Calculated properties

We ran r²SCAN+rVV10 on Rb2TeSe2 (space group Cmc21) and found that its mean Bader basin volume V_Bader of Rb is 28.6 Å^3, its mean Bader basin volume V_Bader of Te is 37.3 Å^3 and its mean Bader basin volume V_Bader of Se is 39.0 Å^3.

We ran DFT-r2SCAN on MgTi2Ni3 (space group P4/mmm) and found that its mean Bader basin volume V_Bader of Mg is 6.1 Å^3, its mean Bader basin volume V_Bader of Ti is 9.8 Å^3 and its mean Bader basin volume V_Bader of Ni is 19.1 Å^3.

We ran DFT-r2SCAN on AlNi4Si (space group C2/m, No. 12) and found that its mean Bader basin volume V_Bader of Ni is 12.6 Å^3, its mean Bader basin volume V_Bader of Al is 5.2 Å^3 and its mean Bader basin volume V_Bader of Si is 10.0 Å^3.

When C4H16Br3CeO4 (space group P-1, No. 2) is calculated with r²SCAN+rVV10, the mean Bader basin volume V_Bader of Ce is 18.8 Å^3, the mean Bader basin volume V_Bader of H is 5.7 Å^3, the mean Bader basin volume V_Bader of C is 9.2 Å^3, the mean Bader basin volume V_Bader of O is 14.6 Å^3 and the mean Bader basin volume V_Bader of Br is 37.4 Å^3.

We ran DFT-r2SCAN on Ga6Mg2Y (space group P6/mmm, No. 191) and found that its mean Bader basin volume V_Bader of Y is 16.1 Å^3, its mean Bader basin volume V_Bader of Mg is 7.0 Å^3 and its mean Bader basin volume V_Bader of Ga is 23.4 Å^3.

We ran r²SCAN+rVV10 on InCu2Te2S (space group Cc, No. 9) and found that its mean Bader basin volume V_Bader of Cu is 15.4 Å^3, its mean Bader basin volume V_Bader of In is 22.1 Å^3, its mean Bader basin volume V_Bader of Te is 35.3 Å^3 and its mean Bader basin volume V_Bader of S is 24.9 Å^3.

When In4CsI5 (space group C2/m, No. 12) is calculated with r²SCAN+rVV10, the mean Bader basin volume V_Bader of Cs is 40.6 Å^3, the mean Bader basin volume V_Bader of In is 33.2 Å^3 and the mean Bader basin volume V_Bader of I is 52.3 Å^3.

When Ga2Fe2Sc2C (space group C2/m, No. 12) is calculated with DFT-r2SCAN, the mean Bader basin volume V_Bader of Sc is 11.0 Å^3, the mean Bader basin volume V_Bader of Fe is 13.4 Å^3, the mean Bader basin volume V_Bader of Ga is 21.1 Å^3 and the mean Bader basin volume V_Bader of C is 13.5 Å^3.